Calculated properties

Q: What does r2SCANh give for CrSnTe<sub>3</sub> in #148?
A: The magnetic moment is 0.6 Bohr magnetons per atom.

Q: What does GGA-PBEsol give for ZrVN<sub>2</sub> in #123 (+0.75% uniaxial deformation along [110])?
A: The magnetic moment is 0.2 Bohr magnetons per atom.